First-principles data

| formula | space group | system | functional | remark | energy of substitution [eV] |
|---|---|---|---|---|---|
| hexagonal BaTiO$_3$ | P6$_3$/mmc | nickel at the titanium position (NiTi) (site 2 of 2), on 1 of 6 sublattice sites | LDA | doubtful: it includes the strain energy of another functional's geometry | 8.3 |